Calculated properties

rhombohedral ordered ZnS0.5Se0.5 (space group R3m, No. 160), at 2 gigapascals by HSE06@PBE => calculated direct band gap 2.716 eV
rhombohedral LiSbO2 (space group R-3m, No. 166) by PBE0@PBE => calculated direct band gap 2.787 eV
Ba2HfTiO6 (space group Fm-3m) by HSE06 hybrid DFT => calculated direct band gap 3.841 eV
α-gallium oxide by DFT (PBE) => calculated direct band gap 2.949 eV; vs lab value: smallest direct gap 5.32 eV (corundum)